Relaxed structures from a DFT study of these cases:
- an O dangling bond (backed by three Hf) with Cl in place of the O near the interface of amorphous HfO2 on monolayer MoS2
- an O dangling bond (backed by three Hf) near the interface of amorphous HfO2 on monolayer MoS2

They can include metastable forms and reference structures, such as a clean host or a free molecule. Learned potentials proposed many of the starting structures, and made any amorphous part.

A periodic cell (ClH7Hf46Mo16O95S32), relaxed in r2SCAN+rVV10:
197
Lattice="12.6898 0 0 0 10.9897 0 0 0 19.6023" pbc="T T T"
S 10.992 6.881 1.424
S 12.599 9.652 1.437
S 1.472 1.409 1.496
S 4.607 1.419 1.51
S 7.774 1.408 1.454
S 10.99 1.412 1.476
S 9.397 4.132 1.456
S 12.586 4.141 1.478
S 3.043 4.155 1.543
S 6.189 4.152 1.492
S 1.479 6.894 1.489
S 4.597 6.921 1.542
S 7.77 6.898 1.454
S 3.061 9.663 1.499
S 6.194 9.658 1.507
S 9.394 9.673 1.451
Mo 6.207 0.496 3.048
Mo 9.377 0.499 3.005
Mo 12.565 0.475 3.026
Mo 7.801 3.242 3.016
Mo 10.982 3.244 3.033
Mo 6.211 5.988 3.046
Mo 9.385 5.987 2.979
Mo 12.566 5.981 3.022
Mo 1.467 8.728 3.03
Mo 7.798 8.731 3.012
Mo 10.996 8.723 2.969
Mo 3.036 0.493 3.072
Mo 1.454 3.23 3.075
Mo 4.631 3.239 3.082
Mo 3.039 5.986 3.088
Mo 4.629 8.744 3.08
S 10.954 6.904 4.532
S 9.409 9.625 4.514
S 12.558 9.617 4.548
S 1.421 1.383 4.606
S 4.631 1.402 4.632
S 7.801 1.411 4.574
S 10.95 1.391 4.58
S 6.243 4.16 4.606
S 9.39 4.184 4.553
S 12.546 4.17 4.603
S 1.438 6.907 4.612
S 4.645 6.903 4.631
S 7.822 6.905 4.569
S 3.028 9.644 4.625
S 6.242 9.652 4.615
S 3.045 4.151 4.652
H 8.941 10.059 6.672
H 11.227 7.334 7.009
O 2.424 1.937 7.218
O 11.993 10.535 7.234
O 12.079 2.518 7.333
O 9.191 10.706 7.34
H 6.298 5.419 7.374
O 12.103 7.411 7.408
Hf 10.837 1.047 7.473
Cl 8.777 2.881 7.51
O 6.644 6.309 7.548
O 3.58 6.629 7.526
O 1.536 4.715 7.615
O 5.24 3.865 7.719
O 4.27 9.719 7.839
O 1.88 9.673 8
Hf 3.539 4.762 8.204
Hf 3.018 0.41 8.316
O 5.068 1.032 8.262
Hf 1.045 2.797 8.35
O 11.023 4.904 8.454
O 7.518 8.954 8.483
Hf 12.644 9.17 8.463
Hf 6.383 2.544 8.646
Hf 0.075 5.763 8.609
Hf 3.245 8.136 8.684
Hf 5.925 10.157 8.875
O 1.276 7.44 9.099
O 7.425 0.652 9.228
O 1.001 1.058 9.311
Hf 7.149 7.01 9.271
O 10.45 0.713 9.39
O 9.082 6.429 9.429
O 10.668 8.841 9.419
Hf 9.055 10.057 9.39
O 2.983 3.192 9.522
O 7.393 4.423 9.579
O 5.249 8.036 9.608
Hf 9.54 4.421 9.691
O 0.686 4.219 10.031
O 3.58 5.626 10.062
O 3.122 0.112 10.318
O 0.429 9.635 10.393
O 5.858 2.53 10.54
O 12.127 6.525 10.452
O 11.101 3.209 10.621
O 3.023 8.234 10.847
O 8.403 8.548 10.85
O 5.756 10.559 10.803
O 8.528 2.657 10.975
Hf 10.167 7.37 10.954
O 6.485 6.244 11.125
Hf 1.122 0.471 11.213
Hf 0.862 7.854 11.23
Hf 10.282 1.558 11.291
Hf 2.728 4.027 11.334
O 8.841 10.942 11.291
Hf 7.066 1.072 11.411
O 10.192 5.351 11.43
Hf 4.566 6.848 11.384
Hf 6.752 4.175 11.546
Hf 12.134 4.692 11.683
Hf 3.993 10.12 11.852
O 1.441 5.571 11.969
O 1.73 2.291 12.073
O 11.601 8.247 12.143
O 11.997 0.737 12.189
O 4.756 4.454 12.165
O 5.228 8.56 12.472
O 2.044 10.245 12.527
Hf 8.21 9.312 12.76
O 6.776 2.465 13.012
O 8.124 4.691 13.016
O 9.233 7.41 12.994
O 4.484 0.559 13.065
O 1.436 7.913 13.101
O 7.115 10.919 13.18
O 9.769 1.712 13.273
O 3.699 6.601 13.258
O 12.277 3.587 13.379
O 9.91 9.845 13.514
O 2.706 4.057 13.62
O 12.141 6.154 13.672
Hf 1.727 6.093 14.035
Hf 11.131 0.375 14.14
Hf 1.292 2.604 14.142
Hf 11.01 7.961 14.071
O 5.969 5.991 14.202
Hf 8.487 3.03 14.259
Hf 5.837 0.894 14.439
Hf 4.557 4.524 14.418
Hf 8.014 6.296 14.384
Hf 5.025 7.824 14.359
O 7.171 8.342 14.407
Hf 1.558 9.474 14.421
O 12.204 9.609 14.568
O 1.674 0.557 14.681
O 3.509 9.107 14.867
O 4.732 2.541 15.082
O 9.955 6.19 15.138
Hf 11.515 4.79 15.198
O 12.405 1.772 15.347
O 0.883 4.567 15.335
O 1.319 7.545 15.43
O 7.481 1.804 15.511
O 10.138 3.28 15.453
O 7.779 4.539 15.494
O 3.329 5.753 15.532
O 5.676 10.279 15.636
O 10.137 0.551 15.812
O 9.875 8.732 15.881
O 2.228 2.617 16.104
O 11.94 6.556 16.445
O 5.207 7.803 16.393
O 7.809 6.935 16.467
O 5.248 4.511 16.586
Hf 7.056 8.905 16.607
Hf 1.245 0.738 16.728
O 1.596 9.692 16.679
Hf 3.854 9.523 16.871
Hf 11.185 2.098 17.039
Hf 4.2 2.495 17.063
Hf 10.116 7.129 17.111
O 11.786 4.093 17.173
O 8.04 10.551 17.157
O 3.311 0.55 17.282
Hf 1.186 4.002 17.302
Hf 7.161 5.076 17.311
Hf 0.773 7.742 17.287
O 12.03 0.14 17.412
Hf 10.215 10.203 17.363
Hf 7.714 1.574 17.48
Hf 3.761 5.994 17.469
O 3.023 7.923 17.825
O 5.765 1.582 17.87
O 1.575 5.934 17.885
O 11.538 8.489 17.947
O 0.512 2.227 18.016
O 7.794 3.449 18.134
O 3.213 4.005 18.06
O 5.613 9.488 18.14
O 9.707 1.289 18.193
O 9.127 5.668 18.218
O 8.862 8.517 18.236
O 5.645 6.082 18.51
H 5.801 10.371 18.496
H 9.505 4.885 18.635
H 5.814 6.87 19.04
H 8.714 8.332 19.169

A periodic cell (ClH7Hf46Mo16O95S32), relaxed in HSE06+D3(BJ):
197
Lattice="12.6898 0 0 0 10.9897 0 0 0 19.6023" pbc="T T T"
S 1.388 1.394 1.519
S 4.532 1.403 1.525
S 7.705 1.395 1.488
S 10.909 1.401 1.516
S 6.118 4.138 1.512
S 9.322 4.125 1.489
S 12.501 4.13 1.507
S 1.394 6.882 1.508
S 7.699 6.89 1.483
S 10.913 6.875 1.463
S 2.979 9.65 1.515
S 6.119 9.644 1.527
S 12.511 9.644 1.471
S 9.311 9.659 1.497
S 2.961 4.138 1.551
S 4.523 6.906 1.55
Mo 6.13 0.483 3.048
Mo 9.299 0.488 3.026
Mo 12.489 0.464 3.039
Mo 7.724 3.231 3.024
Mo 10.904 3.236 3.046
Mo 6.133 5.974 3.045
Mo 9.306 5.977 2.995
Mo 12.489 5.97 3.029
Mo 1.387 8.717 3.031
Mo 7.715 8.717 3.024
Mo 10.916 8.713 2.99
Mo 2.958 0.481 3.068
Mo 1.376 3.218 3.073
Mo 4.552 3.226 3.071
Mo 2.961 5.972 3.074
Mo 4.549 8.73 3.071
S 9.309 4.174 4.546
S 10.88 6.891 4.53
S 9.322 9.612 4.515
S 12.486 9.606 4.54
S 1.355 1.375 4.591
S 4.552 1.391 4.604
S 7.716 1.401 4.564
S 10.88 1.383 4.573
S 2.969 4.139 4.617
S 6.156 4.147 4.583
S 12.476 4.159 4.588
S 1.368 6.893 4.587
S 4.561 6.889 4.601
S 7.736 6.89 4.558
S 2.951 9.632 4.598
S 6.152 9.639 4.595
H 8.999 10.058 6.665
H 11.268 7.364 6.956
O 2.434 1.963 7.228
O 11.994 10.549 7.226
O 12.079 2.526 7.341
O 9.206 10.704 7.342
H 6.299 5.438 7.405
O 12.125 7.44 7.385
Hf 10.843 1.057 7.474
Cl 8.784 2.88 7.491
O 1.551 4.732 7.621
O 6.679 6.313 7.559
O 3.589 6.633 7.582
O 5.245 3.891 7.76
O 4.277 9.754 7.84
O 1.886 9.706 7.992
Hf 3.027 0.444 8.32
O 5.085 1.056 8.265
Hf 3.541 4.767 8.255
Hf 1.044 2.821 8.356
O 11.006 4.952 8.431
O 7.526 8.974 8.498
Hf 12.652 9.191 8.454
Hf 0.074 5.779 8.602
Hf 6.404 2.567 8.657
Hf 3.24 8.182 8.668
Hf 5.937 10.189 8.869
O 1.273 7.47 9.091
O 7.439 0.661 9.234
O 1.022 1.079 9.314
Hf 7.162 7.037 9.273
O 10.457 0.718 9.39
O 10.684 8.845 9.419
Hf 9.072 10.063 9.393
O 9.078 6.438 9.455
O 2.965 3.212 9.56
O 7.428 4.393 9.587
O 5.261 8.06 9.599
Hf 9.564 4.436 9.686
O 0.616 4.236 9.972
O 3.625 5.594 10.13
O 3.136 0.136 10.324
O 0.442 9.658 10.389
O 12.158 6.537 10.458
O 5.886 2.53 10.551
O 11.089 3.215 10.622
O 3.035 8.26 10.808
O 5.768 10.564 10.797
O 8.432 8.556 10.861
O 8.537 2.647 11.002
Hf 10.193 7.373 10.955
O 6.471 6.229 11.102
Hf 1.146 0.492 11.211
Hf 0.873 7.885 11.221
Hf 10.291 1.562 11.295
O 8.858 10.944 11.293
Hf 7.083 1.07 11.417
Hf 2.838 4.017 11.408
O 10.227 5.363 11.42
Hf 4.583 6.919 11.352
Hf 6.788 4.163 11.56
Hf 12.167 4.687 11.666
Hf 4.015 10.166 11.864
O 1.473 5.509 11.975
O 1.764 2.298 12.092
O 11.628 8.251 12.14
O 12.019 0.755 12.183
O 4.811 4.348 12.233
O 5.214 8.585 12.487
O 2.065 10.252 12.52
Hf 8.248 9.317 12.768
O 6.827 2.452 13.028
O 8.152 4.694 13.03
O 9.262 7.419 13.001
O 4.527 0.603 13.054
O 1.489 7.903 13.078
O 3.739 6.571 13.215
O 7.133 10.907 13.176
O 9.801 1.715 13.278
O 12.31 3.6 13.379
O 9.945 9.85 13.515
O 2.742 4.052 13.656
O 12.18 6.168 13.685
Hf 1.756 6.09 14.023
Hf 11.167 0.379 14.13
Hf 1.314 2.608 14.148
Hf 11.041 7.969 14.066
O 6.003 5.987 14.209
Hf 8.526 3.036 14.267
Hf 5.88 0.909 14.439
Hf 4.597 4.518 14.434
Hf 8.046 6.303 14.398
Hf 5.035 7.798 14.354
O 7.185 8.339 14.399
Hf 1.587 9.469 14.412
O 12.24 9.615 14.541
O 1.692 0.551 14.683
O 3.539 9.104 14.861
O 4.769 2.537 15.108
O 9.993 6.205 15.143
Hf 11.554 4.801 15.198
O 12.435 1.773 15.342
O 0.918 4.568 15.338
O 10.177 3.291 15.445
O 1.324 7.55 15.411
O 7.516 1.813 15.52
O 7.816 4.552 15.504
O 3.381 5.799 15.513
O 5.702 10.301 15.641
O 10.178 0.553 15.804
O 9.944 8.73 15.878
O 2.252 2.608 16.108
O 5.231 7.824 16.385
O 11.973 6.529 16.478
O 7.835 6.955 16.474
O 5.273 4.525 16.588
Hf 7.061 8.923 16.599
Hf 1.275 0.734 16.723
O 1.629 9.688 16.667
Hf 3.876 9.518 16.864
Hf 11.219 2.094 17.031
Hf 4.225 2.479 17.076
Hf 10.159 7.136 17.12
O 8.071 10.55 17.148
O 11.822 4.077 17.167
O 3.333 0.547 17.29
Hf 1.213 3.993 17.302
Hf 7.191 5.086 17.318
Hf 0.809 7.733 17.278
Hf 10.251 10.206 17.348
O 12.06 0.143 17.409
Hf 7.742 1.576 17.488
Hf 3.784 5.989 17.465
O 3.046 7.919 17.816
O 5.794 1.581 17.885
O 1.618 5.926 17.878
O 11.592 8.485 17.942
O 0.543 2.22 18.012
O 3.24 4 18.05
O 7.811 3.453 18.13
O 5.633 9.509 18.136
O 9.733 1.29 18.18
O 9.152 5.675 18.221
O 8.937 8.537 18.243
O 5.661 6.076 18.516
H 5.807 10.401 18.464
H 9.521 4.894 18.64
H 5.826 6.82 19.097
H 8.814 8.416 19.185
